Crystal & Symmetry & System & Functional & Electronic density of states near the Fermi level (within about 0.4 eV) [states/eV per atom] \\
\hline
Y2ScZn & P4mm & neutral native zinc interstitial, supercell size: 32 atoms & N12 & 1.258 \\
TiCoGe & Pnma & aluminum substitutional on germanium, 1 out of 8 & r2SCAN+SOC & 0.690 \\
ZrTaIr6 & P4/mmm & - & HISS & 0.288 \\
Pd4CuAl3 & P4/mmm & neutral vacant palladium site (8-fold site), supercell size: 32 atoms & AM05 & 0.341 \\